Simulation summary

Q: What does PBEsol give for Mg substituted for Cu at the (211) twin boundary of the θ phase CuAl2 (solute coverage 1.36 atoms/nm²) (remark: not checked against measurements; may include another fault beside the boundary; a lower, rearranged form isn't counted)?
A: The E_seg at the most stable site vs. the same site type in bulk CuAl2 (negative if bound) is -0.66 eV.